HSE06+D3(BJ) predicts that Bi2 S2 Se1 (R-3m, No. 166) (uniaxial [1-100] strain of +0.8%) has a calculated energy gap of 1.2 eV. HSE06 hybrid DFT predicts that Cu2 Sc1 Y1 (P4/mmm, No. 123) has a calculated energy gap of 0.0 eV.